{"formula": "SnGeSeTe (11-20) surface", "sg": "R3m", "case": "8.4-Å-thick slab", "xc": "HSE06@PBE", "calculated Eg [eV]": 1.18}
{"formula": "KScSeTe (11-20) surface", "sg": "R3m", "case": "4.1-Å-thick slab", "xc": "PBEsol", "calculated Eg [eV]": 2.02}
{"formula": "YPt2GaGe (100) surface", "sg": "P4/nmm", "case": "4.1-Å-thick slab", "xc": "HISS", "calculated Eg [eV]": 0.00}
{"formula": "YScSb2", "case": "(001) thin film, ~8 Å thick ({110} of the parent cubic lattice), outermost Sb replaced by Bi", "xc": "WC+SOC", "calculated Eg [eV]": 0.00}